Simulation summary

Q: What does r2SCAN give for BiCsF6Pb (P312)?
A: The formation energy from the elements is -2.60 eV/atom.

Q: What does MS-B86bl give for 3C-AlN (+4.5% strain along [001], no Poisson relaxation)?
A: The strain energy Es is 18.78 meV per atom and the tension-positive uniaxial stress is 12.89 GPa.